DFT results

NbMoN (P3m1), Pb substituting for Nb, 1 in 9 / r2SCAN-L / density of electronic states g(E) within roughly 0.4 eV on either side of the Fermi level: 0.648 states/eV per atom